At the r²SCAN level, Sr5Cu2In (I4/mcm) shows a field gradient Vzz (Cu) of -2.33 ×10²¹ V/m², a field gradient's asymmetry (Cu) of 0.87, a quadrupole coupling size (Cu) of 12.4 MHz and a highest NQR line (Cu) of 6.91 MHz.
According to r²SCAN, ZrRhCu2 (I4/mmm) has a field gradient Vzz (Zr) of 1.92 ×10²¹ V/m², a field gradient's asymmetry (Zr) of 0.00, a quadrupole coupling size (Zr) of 8.17 MHz, a highest NQR line (Zr) of 2.45 MHz, a field gradient Vzz (Rh) of -15.3 ×10²¹ V/m² and a field gradient's asymmetry (Rh) of 0.00.
According to r²SCAN, La2AgGa7 (P-4m2) has a field gradient Vzz (La) of -4.09 ×10²¹ V/m², a field gradient's asymmetry (La) of 0.90, a quadrupole coupling size (La) of 20.4 MHz, a highest NQR line (La) of 3.99 MHz, a field gradient Vzz (Ag) of -7.32 ×10²¹ V/m² and a field gradient's asymmetry (Ag) of 0.00.
At the r2SCAN+rVV10 level, Cs3IF2 (Immm) shows a field gradient Vzz (I) of 1.18 ×10²¹ V/m², a field gradient's asymmetry (I) of 0.65, a quadrupole coupling size (I) of 19.6 MHz, a highest NQR line (I) of 5.50 MHz, a field gradient Vzz (F) of -0.29 ×10²¹ V/m² and a field gradient's asymmetry (F) of 0.57.